Simulation summary

Q: What does r2SCAN meta-GGA give for NiSiAsP2 (space group Cm)?
A: The absorptive part of the interband relative permittivity at 3 eV is 16 and the absorptive part of the interband relative permittivity at 5 eV is 13.

Q: What does r2SCAN meta-GGA give for PtNi2Ge (space group Cmcm)?
A: The absorptive part of the interband relative permittivity at 3 eV is 10 and the absorptive part of the interband relative permittivity at 5 eV is 8.3.

Task: estimate the r2SCAN meta-GGA result for CuPd6Pa (space group P4/mmm).
Answer: absorptive part of the interband relative permittivity at 3 eV 23 and absorptive part of the interband relative permittivity at 5 eV 10

Task: estimate the r2SCAN meta-GGA result for SnGaCa2N (space group P21/m).
Answer: absorptive part of the interband relative permittivity at 0.5 eV 0.02, absorptive part of the interband relative permittivity at 0.75 eV 0.07, absorptive part of the interband relative permittivity at 1 eV 0.22, absorptive part of the interband relative permittivity at 1.25 eV 7.7, absorptive part of the interband relative permittivity at 1.5 eV 16 and absorptive part of the interband relative permittivity at 2 eV 9.8

Q: What does r2SCAN meta-GGA give for GaIn2Sr (space group P4/nmm)?
A: The absorptive part of the interband relative permittivity at 3 eV is 15 and the absorptive part of the interband relative permittivity at 5 eV is 3.8.

Task: estimate the r2SCAN meta-GGA result for Co2Fe3 (space group P4/mmm).
Answer: absorptive part of the interband relative permittivity at 3 eV 18 and absorptive part of the interband relative permittivity at 5 eV 4.9

Task: estimate the r2SCAN meta-GGA result for AgScGe (space group P-6m2).
Answer: absorptive part of the interband relative permittivity at 0.5 eV 2.6, absorptive part of the interband relative permittivity at 0.75 eV 17, absorptive part of the interband relative permittivity at 1 eV 30, absorptive part of the interband relative permittivity at 1.25 eV 26, absorptive part of the interband relative permittivity at 1.5 eV 29 and absorptive part of the interband relative permittivity at 2 eV 16

Q: What does r2SCAN meta-GGA give for Al3Au6Y2 (space group R-3c)?
A: The absorptive part of the interband relative permittivity at 3 eV is 12 and the absorptive part of the interband relative permittivity at 5 eV is 7.7.

Q: What does r2SCAN meta-GGA give for AlAgSbS4 (space group Imma)?
A: The absorptive part of the interband relative permittivity at 0.5 eV is 1.7, the absorptive part of the interband relative permittivity at 0.75 eV is 0.44, the absorptive part of the interband relative permittivity at 1 eV is 1.3, the absorptive part of the interband relative permittivity at 1.25 eV is 2.0, the absorptive part of the interband relative permittivity at 1.5 eV is 1.6 and the absorptive part of the interband relative permittivity at 2 eV is 1.5.

Task: estimate the r2SCAN meta-GGA result for LaFe2GeSi (space group I4mm).
Answer: absorptive part of the interband relative permittivity at 3 eV 15 and absorptive part of the interband relative permittivity at 5 eV 9.5

Q: What does r2SCAN meta-GGA give for Ca2AgSn3 (space group Cm)?
A: The absorptive part of the interband relative permittivity at 0.5 eV is 48, the absorptive part of the interband relative permittivity at 0.75 eV is 41, the absorptive part of the interband relative permittivity at 1 eV is 33, the absorptive part of the interband relative permittivity at 1.25 eV is 29, the absorptive part of the interband relative permittivity at 1.5 eV is 22 and the absorptive part of the interband relative permittivity at 2 eV is 22.

Task: estimate the r2SCAN meta-GGA result for Ca3Au2Zn4 (space group C2/m).
Answer: absorptive part of the interband relative permittivity at 0.5 eV 67, absorptive part of the interband relative permittivity at 0.75 eV 25, absorptive part of the interband relative permittivity at 1 eV 12, absorptive part of the interband relative permittivity at 1.25 eV 15, absorptive part of the interband relative permittivity at 1.5 eV 17 and absorptive part of the interband relative permittivity at 2 eV 8.1